Simulation summary

We ran HSE06+SOC on ZnSe/Hg₀.₅Zn₀.₄₃₇₅Cd₀.₀₆₂₅S on a (001) GaAs substrate and found that its conduction band discontinuity ΔEc (positive if higher in Hg₀.₅Zn₀.₄₃₇₅Cd₀.₀₆₂₅S) is -1.096 eV, its valence band discontinuity ΔEv (positive if higher in ZnSe) is 0.289 eV, its calculated bandgap of ZnSe is 2.318 eV and its calculated bandgap of Hg₀.₅Zn₀.₄₃₇₅Cd₀.₀₆₂₅S is 1.511 eV.
When KNbO₃/LaScO₃ on a (001) LaScO₃ substrate is calculated with a dielectric-dependent hybrid+SOC (remark: this method failed a lab check: barrier for electrons), the conduction band discontinuity ΔEc (positive if higher in LaScO₃) is 3.105 eV.
When GaSb/InAs0.75Sb0.25 on GaSb(110) is calculated with HSE06+SOC, the conduction band discontinuity ΔEc (positive if higher in InAs₀.₇₅Sb₀.₂₅) is -0.803 eV, the valence band discontinuity ΔEv (positive if higher in GaSb) is 0.291 eV, the calculated bandgap of GaSb is 0.593 eV and the calculated bandgap of InAs₀.₇₅Sb₀.₂₅ is 0.081 eV.
We ran a dielectric-dependent hybrid+SOC on BaHf0.5Ti0.5O3/PbZrO3 on BaSnO3(001) (remark: this method failed a lab check: barrier for electrons) and found that its conduction band discontinuity ΔEc (positive if higher in PbZrO₃) is 0.193 eV.
When Cd₀.₉₃₇₅Mg₀.₀₆₂₅S₀.₅₆₂₅Te₀.₄₃₇₅/InAs on a (110) InAs substrate is calculated with HSE06+SOC (remark: this method failed a lab check: barrier for electrons), the conduction band discontinuity ΔEc (positive if higher in InAs) is -0.564 eV.
We ran HSE06+SOC on GaSb/GaSb₀.₈₇₅As₀.₁₂₅ on a (001) GaSb substrate and found that its conduction band discontinuity ΔEc (positive if higher in GaSb0.875As0.125) is -0.163 eV, its valence band discontinuity ΔEv (positive if higher in GaSb) is 0.012 eV, its calculated bandgap of GaSb is 0.589 eV and its calculated bandgap of GaSb0.875As0.125 is 0.438 eV.
We ran HSE06+SOC on Al0.6875Ga0.3125Sb/In0.125Ga0.875Sb on In0.3125Ga0.6875Sb(001) and found that its conduction band discontinuity ΔEc (positive if higher in In₀.₁₂₅Ga₀.₈₇₅Sb) is -0.646 eV, its valence band discontinuity ΔEv (positive if higher in Al₀.₆₈₇₅Ga₀.₃₁₂₅Sb) is -0.319 eV, its calculated bandgap of Al₀.₆₈₇₅Ga₀.₃₁₂₅Sb is 1.215 eV and its calculated bandgap of In₀.₁₂₅Ga₀.₈₇₅Sb is 0.250 eV.
We ran HSE06+SOC on Hg0.3125Mg0.6875Se0.75Te0.25/Hg0.125Cd0.875Se on CdSe(001) and found that its conduction band discontinuity ΔEc (positive if higher in Hg₀.₁₂₅Cd₀.₈₇₅Se) is -0.517 eV, its valence band discontinuity ΔEv (positive if higher in Hg₀.₃₁₂₅Mg₀.₆₈₇₅Se₀.₇₅Te₀.₂₅) is 0.057 eV, its calculated bandgap of Hg₀.₃₁₂₅Mg₀.₆₈₇₅Se₀.₇₅Te₀.₂₅ is 1.600 eV and its calculated bandgap of Hg₀.₁₂₅Cd₀.₈₇₅Se is 1.140 eV.
We ran HSE06+SOC on Ga₀.₁₈₇₅In₀.₈₁₂₅P/GaSb₀.₃₇₅As₀.₆₂₅ on a (001) GaAs substrate and found that its conduction band discontinuity ΔEc (positive if higher in GaSb0.375As0.625) is 0.187 eV, its valence band discontinuity ΔEv (positive if higher in Ga0.1875In0.8125P) is -0.893 eV, its calculated bandgap of Ga0.1875In0.8125P is 1.564 eV and its calculated bandgap of GaSb0.375As0.625 is 0.859 eV.
We ran HSE06+SOC on Ge₀.₆₅₆₂₅Si₀.₃₄₃₇₅/Sn₀.₁₂₅Si₀.₈₇₅ on a (001) Si₀.₂₅Ge₀.₇₅ substrate and found that its conduction band discontinuity ΔEc (positive if higher in Sn0.125Si0.875) is -0.310 eV, its valence band discontinuity ΔEv (positive if higher in Ge0.65625Si0.34375) is 0.192 eV, its calculated bandgap of Ge0.65625Si0.34375 is 0.886 eV and its calculated bandgap of Sn0.125Si0.875 is 0.768 eV.
We ran HSE06+SOC on Ga0.1875Al0.8125As/In0.125Al0.875As0.9375Sb0.0625 on a (001) Ga0.1875Al0.8125As substrate and found that its conduction band discontinuity ΔEc (positive if higher in In₀.₁₂₅Al₀.₈₇₅As₀.₉₃₇₅Sb₀.₀₆₂₅) is -0.097 eV, its valence band discontinuity ΔEv (positive if higher in Ga0.1875Al0.8125As) is -0.163 eV, its calculated bandgap of Ga0.1875Al0.8125As is 1.983 eV and its calculated bandgap of In₀.₁₂₅Al₀.₈₇₅As₀.₉₃₇₅Sb₀.₀₆₂₅ is 1.723 eV.
We ran HSE06+SOC on Al₀.₈₁₂₅Ga₀.₁₈₇₅As₀.₆₂₅Sb₀.₃₇₅/Al₀.₅In₀.₅As on a (001) InP substrate and found that its conduction band discontinuity ΔEc (positive if higher in Al0.5In0.5As) is -0.379 eV, its valence band discontinuity ΔEv (positive if higher in Al₀.₈₁₂₅Ga₀.₁₈₇₅As₀.₆₂₅Sb₀.₃₇₅) is 0.286 eV, its calculated bandgap of Al₀.₈₁₂₅Ga₀.₁₈₇₅As₀.₆₂₅Sb₀.₃₇₅ is 1.522 eV and its calculated bandgap of Al0.5In0.5As is 1.429 eV.